{"formula": "Na₂PtO₂", "sg": "Immm", "xc": "PBE", "lowest zone-center optical phonon frequency (negative if imaginary) [cm-1]": 120.6}